First-principles data

formula; symmetry; case; functional; remark; ΔE_f [eV]
Mo6BaTe8; R-3; neutral tellurium-site vacancy (VTe) (4-fold site), 30-atom host supercell, chemical potentials taken from the elemental phases; LDA; doubtful: it includes the strain energy of another functional's geometry; 3.2
HfZrCGe; P-6m2; neutral Zr-on-Ge antisite (next to 6 Hf), 32-atom cell, from the pure elements; PBEsol; -; 2.4
Al3In3P5As; P1; neutral phosphorus-site vacancy (VP) (site 2 of 5), 24-atom host supercell, chemical potentials taken from the elemental phases; LDA; doubtful: it includes the strain energy of another functional's geometry; 3.1
In12AgMg3; P4/mmm; neutral silver antisite on the magnesium site (AgMg) (site 2 of 2), 32-atom host supercell, chemical potentials taken from the elemental phases; PBEsol; -; 0.5
Si5C3; I-42m; neutral Si vacancy (3-fold site), 40-atom cell, C-rich; PBEsol+D3(BJ); doubtful: it includes the strain energy of another functional's geometry; 2.6
Ga6InAs5Sb2; Imm2; neutral gallium-site vacancy (VGa) (site 5 of 6), 28-atom host supercell, chemical potentials taken from the elemental phases; r²SCAN; -; 2.0
Cu2Sc2Si3; P2_1/m; neutral silicon-site vacancy (VSi) (6-fold site), 28-atom host supercell, chemical potentials taken from the elemental phases; HSE06; doubtful: it includes the strain energy of another functional's geometry; 2.3
Cd7Se5Te2; R3m; neutral cadmium antisite on the tellurium site (CdTe) (site 2 of 2), 42-atom host supercell, chemical potentials taken from the elemental phases; AM05; doubtful: it includes the strain energy of another functional's geometry; 2.7
AgAu2PdBa6; R3; neutral palladium self-interstitial (Pd(i)), 30-atom host supercell, chemical potentials taken from the elemental phases; HSE06; doubtful: it includes the strain energy of another functional's geometry; -1.0
Ca2Pd4AgSb3; P-4m2; neutral Ag-on-Pd antisite (site 3 of 3), 30-atom cell, from the pure elements; PET-MAD-S 1.6 (machine-learned potential); -; 0.9
Sn2Pt2S5Se3; Pm; neutral S vacancy (site 5 of 5), 24-atom cell, from the pure elements; rVV10; -; 2.0
W2NbS3Te3; Cm; neutral tungsten-site vacancy (VW) (10-fold site), 27-atom host supercell, chemical potentials taken from the elemental phases; r2SCAN+rVV10; -; 3.4
V3ZrC4; R-3m; neutral carbon-site vacancy (v(C)) (next to 3 V and 3 Zr), 32-atom host supercell, chemical potentials taken from the elemental phases; MACE-MPA-0 (machine-learned potential); -; -0.2
Mn2Pd7Sn3; I4/mmm; neutral Pd vacancy (next to 8 Pd and 6 Sn), 24-atom cell, from the pure elements; PBEsol; doubtful: it relaxed to a cell whose proportions differ from the given one's by over 8%; 1.0
Ga5AlN6; Pmm2; neutral Ga vacancy (site 2 of 3), 48-atom cell, from the pure elements; r2SCAN+D4; -; 7.7
In5Ga2P4As3; Cm; neutral P vacancy (site 4 of 4), 42-atom cell, from the pure elements; PET-OMat-S (machine-learned potential); -; 2.4